{"formula": "vacancy-ordered double perovskite Br6K2Pt", "sg": "Fm-3m, No. 225", "case": "substitutional S impurity at the Br site (S_Br), 1 in every 24 substituted", "xc": "MACE-MPA-0 (machine-learned potential)", "substitution energy [eV]": 1.62}
{"formula": "Al4SSe2Te", "sg": "P3m1, No. 156", "case": "substitutional As impurity at the Se site (As_Se) (site 2 of 2), 1 in every 8 substituted", "xc": "PBE+D3(BJ)", "substitution energy [eV]": 1.73}